Computed values

| Formula | Symmetry | Case | Method | Remark | Result |
|---|---|---|---|---|---|
| Si4Ge3C | P-43m | neutral Ge-site vacancy, 32-atom simulation cell | GFN1-xTB (tight binding) | - | near-Fermi-level density of states (DOS, window half-width ≈ 0.4 eV) 0.302 states/eV per atom |
| K (potassium metal) | - | thin (001)-oriented layer, thickness ~8 Å, Pb replacing the outermost K atoms | PW91 | doubtful | near-Fermi-level density of states (DOS, window half-width ≈ 0.2 eV) 1.305 states/eV per atom |
| Ni3Sn (0001) | P63/mmc | 8.4 Å thick film | RPBE | doubtful | near-Fermi-level density of states (DOS, window half-width ≈ 0.2 eV) 0.917 states/eV per atom |
| Ag3TaS2Te2 | Cmm2 | - | DFT-LDA | - | formation energy per atom -0.34 eV per atom |
| HfVSi4 (010) | Amm2 | 7.1 Å thick film | SevenNet-l3i5 (machine-learned potential) | - | specific surface energy 1.98 J m⁻² |
| β-TaNO (010) | P21/c | 10.1 Å thick film | HSE06@PBE | - | CBM depth below vacuum 2.26 eV |
| FeCo | - | thin (110)-oriented layer, thickness ~10 Å, Mn replacing the outermost Co atoms | DFT (PBEsol) | - | electron work function 4.85 eV |
| Sc2GaAlO6 | R3 | - | DFT (PBEsol) | - | excess enthalpy over a mechanical mixture of R3 Ga3AlO6 and R3 Sc3AlO6 8.890 meV per atom |
| Ag2GeS3 (100) | Cmc21 | 11.7 Å thick film | DFT (PBEsol) | - | specific surface energy 0.16 J m⁻² |
| CoNiGeSi (100) | P21 | 9.0 Å thick film | r2SCAN meta-GGA | doubtful: it includes the strain energy of another functional's geometry | specific surface energy 0.96 J m⁻² |
| Cr3NiSb4 | P-3m1 | - | DFT (PBEsol) | - | near-Fermi-level density of states (DOS, window half-width ≈ 0.4 eV) 0.690 states/eV per atom; spin polarization near the Fermi level -0.44 %; largest atomic spin magnetic moment 2.724 μ_B |
| A-type scandium(III) oxide (0001) | - | 16.6 Å thick film | DFT (PBEsol) | - | mean distance to the closest neighbouring atom 2.098 Å; geometric slab thickness excluding atomic radii 15.15 Å; shortest interatomic distance 2.021 Å |
| chalcopyrite MgSiN2 | I-42d | neutral N vacancy, 32-atom cell, from the pure elements | r2SCAN meta-GGA | doubtful: it includes the strain energy of another functional's geometry | defect formation energy 5.87 eV |
| IrCuAl4 (100) | I422 | 9.0 Å thick film | r2SCAN meta-GGA | doubtful: it includes the strain energy of another functional's geometry | specific surface energy 1.65 J m⁻² |
| W4As4I3Br | Pm | - | PET-OMAD-S (machine-learned potential) | doubtful: it includes the strain energy of another functional's geometry | excess enthalpy over a mechanical mixture of Pm WAsI and Pm WAsBr 0.135 meV per atom |
| TiHfCN | R-3m | neutral C vacancy, 32-atom cell | DFT (PBEsol) | - | mean radial displacement of the defect's first coordination shell (positive outward) 0.065 Å; maximum change in position of a host atom 0.082 Å |